Computed values

formula  system  theory  remark  activation energy from the adsorbed state [eV]  transition-state energy vs. reactants at infinite separation [eV]  reverse barrier height referenced to the adsorbed products [eV]
Si(111) with one H on each top Si atom  etch step (*Si)GeH2Cl + HF(g) + H2O(g) → *SiH + GeH2ClF(g) + H2O(g) (HF breaking the last Ge-Si back bond, with H2O as the proton's relay), 1.15 nm² slab cell  r²SCAN+rVV10  this method missed its lab check on barriers  1.84  1.02  1.60